DFT results

We ran RPBE on T′-Nd2CuO4 [I4/mmm] (remark: the same as without the splitting, since it is a metal in RPBE) and found that its NAC-corrected ω_max at Γ is 477 cm-1.

When wittichenite (BiCu₃S₃) is calculated with r²SCAN, harmonic, the NAC-corrected ω_max at Γ is 346 cm-1.

When Ag2WO4 [Pnn2] is calculated with PBE, the NAC-corrected ω_max at Γ is 859 cm-1.

We ran PBEsol on rock-salt PbTe [Fm-3m] and found that its NAC-corrected ω_max at Γ is 112 cm-1 and its longitudinal-optical (LO) phonon frequency at the Brillouin zone center is 112 cm-1. When it is measured, the zone-centre LO phonon is 114 cm⁻¹ (NaCl type, 300 K).

We ran optB86b-vdW on cubic CoO [Fm-3m] (remark: the same as without the splitting, since it is a metal in optB86b-vdW) and found that its NAC-corrected ω_max at Γ is 377 cm-1. When CoO (Fm-3m) is measured, the zone-centre LO phonon is 520 cm⁻¹ (rock-salt, neutron scattering).

We ran PBE on inverse spinel NiFe₂O₄ [Imma] (remark: the same as without the splitting, since it is a metal in PBE) and found that its NAC-corrected ω_max at Γ is 597 cm-1.

When Si is calculated with PBE0, the NAC-corrected ω_max at Γ is 531 cm-1. In experiments on it, the zone-centre LO phonon is 520 cm⁻¹ (Raman scattering).

We ran r²SCAN, harmonic on monoclinic KLuW₂O₈ and found that its NAC-corrected ω_max at Γ is 944 cm-1.

We ran vdW-DF-cx on Ti₂AlC MAX phase (remark: the same as without the splitting, since it is a metal in vdW-DF-cx) and found that its NAC-corrected ω_max at Γ is 659 cm-1.

We ran PBE+D3 on gahnite (ZnAl₂O₄) and found that its NAC-corrected ω_max at Γ is 803 cm-1.

When covellite CuS [P63/mmc] is calculated with revPBE (remark: the same as without the splitting, since it is a metal in revPBE), the NAC-corrected ω_max at Γ is 421 cm-1.

When YbTe [Fm-3m] is calculated with AM05 (remark: the same as without the splitting, since it is a metal in AM05), the NAC-corrected ω_max at Γ is 123 cm-1. Experimentally, YbTe (Fm-3m) has a zone-centre LO phonon of 145 cm⁻¹ (IR).